First-principles data

With hybrid DFT (HSE06), we obtain for monoclinic ordered In0.5Al0.25Ga0.25As0.5Sb0.5 (Pm) (biaxially strained by +3% in the (001) plane, cell otherwise fixed) a calculated minimum direct band gap of 0.209 eV. Calculations on RbCdAsBr3Cl3 (P1) (on the lattice of RbCdSbBr3Cl3) with hybrid DFT (HSE06) yield a calculated minimum direct band gap of 4.091 eV. Calculations on trigonal ordered Cd0.5Hg0.25Zn0.25Te (P3m1) (shear strain of +6.75% between the [0001] and [11-20] directions) with DFT (r2SCAN) yield a calculated minimum direct band gap of 0.552 eV. With revPBE0, we obtain for orthorhombic SrB2S4 (Cccm) a calculated minimum direct band gap of 4.386 eV.